Calculated properties

| Compound | Space group | Theory | Result |
|---|---|---|---|
| BiLi2O4Tl | I-42m, no. 121 | DFT (PBEsol) | directionally averaged hole effective mass (harmonic mean) 0.801 m0; elastic tensor component C11 178.2 GPa; elastic tensor component C12 61.62 GPa; elastic tensor component C13 54.24 GPa; elastic tensor component C33 49.67 GPa |
| AsIn3P2 | Cm, no. 8 | r2SCAN meta-GGA | directionally averaged hole effective mass (harmonic mean) 0.128 m0 |
| Al2O11Si2Sn2 | P-1, no. 2 | r2SCAN+D3(BJ) | directionally averaged hole effective mass (harmonic mean) 3.351 m0; G_VRH 26.19 GPa; E_VRH 64.38 GPa; highest zone-center phonon frequency of the computed cell 1005 cm⁻¹; Poisson's ratio (Voigt–Reuss–Hill average) 0.229 |
| Be4O3Te | Amm2, no. 38 | mBJ | directionally averaged hole effective mass (harmonic mean) 0.242 m0; median energy of optical transitions 7.192 eV |